With HSE06, we obtain for the Ca-Rh-Ni-Pb compound CaRhNiPb2 (I-4m2, tetragonal) a calculated bandgap of 0.00 eV.
With HSE06, we obtain for the V-Cu compound VCu5 (Cmmm, orthorhombic) (remark: not the ground state; doubtful: the cell isn't fully relaxed) a net magnetization of 0.49 Bohr magnetons per atom.
Calculations on the Ti-Fe-Ru-Pd compound Ti8FeRuPd2 (I4/mmm, tetragonal) with BEEF-vdW yield a ΔHf of -0.39 eV/atom.
With LDA, we obtain for the Ru-Ni-Al compound RuNi3Al4 (P4/mmm, tetragonal) (remark: doubtful: it includes the strain energy of another functional's geometry) a ΔHf of -0.67 eV/atom.
With HSE06, we obtain for the Sr-Ni-Mn compound SrNiMn2 (R3m, rhombohedral) (remark: not the ground state) a calculated bandgap of 0.00 eV.
With HSE06, we obtain for O6Pb2SbY (C2/m, monoclinic) (+1.5% shear strain between [001] and [010]) (remark: without LO-TO splitting) an ω_max(Γ) of 750 cm-1.
With PET-OMat-S (machine-learned potential), we obtain for the magnesium indium chloride MgIn2Cl4 (C2/m, monoclinic) a ΔHf of -1.42 eV/atom.
Calculations on the potassium lanthanum oxide KLaO2 (P63/mmc, hexagonal) with SevenNet-l3i5 (machine-learned potential) yield a lowest optical phonon frequency at Γ (imaginary shown as negative) of 35.06 cm-1.
Calculations on PdAg (P-6m2) with optB88-vdW yield a ΔHf of -0.06 eV/atom.
Calculations on F2I2PdRb2 (Pmm2, orthorhombic) with PBEsol (remark: doubtful) yield an average high-frequency dielectric constant of 3.567 and a zero-frequency electronic refractive index (directional average) of 1.889.
Calculations on CaNiCuSi2 (I-4m2) with r²SCAN (remark: without LO-TO splitting) yield an ω_max(Γ) of 361 cm-1.
Calculations on the zinc nitride ZnN6 (P21/c, monoclinic) with rVV10 yield an atomic volume of 13.9 Å³ per atom.
With PBEsol, we obtain for ordered Sn0.25Ge0.5Si0.25S2 (P-4, tetragonal) a bulk modulus B0 of 20 GPa.
With PBEsol, we obtain for GeLuNO2 (Imma, orthorhombic) a ΔHf of -1.86 eV/atom.
With TASK, we obtain for ordered KAuSe0.5S0.5 (Pmc21, orthorhombic) a calculated bandgap of 3.21 eV.
Calculations on ordered Hg0.75Zn0.25S0.5Te0.5 (Pmm2, orthorhombic) (-1.2% biaxial strain in the (001) plane) with r2SCAN+D3(BJ) yield an atomic volume of 28.0 Å³ per atom.